Computed values

TM run on bcc V, +1% biaxial strain in the (111) plane finished: electronic DOS in a window of about ±0.2 eV centered on the Fermi energy = 1.770 states/eV per atom, mean magnitude of the group velocity on the Fermi surface = 3.916 10⁵ m/s, strain energy per atom = 0.110 meV atom⁻¹, mean biaxial stress (tension positive) = 0.568 GPa
DFT-r2SCAN run on infinite-layer SrCuO2 (#123), -1.2% biaxial strain in the (100) plane finished: mean atomic volume = 12.9 Å^3/atom